First-principles data

Calculations on RhAsSe [R-3, #148] with r²SCAN+rVV10 yield a formation energy from the elements of -0.63 eV per atom.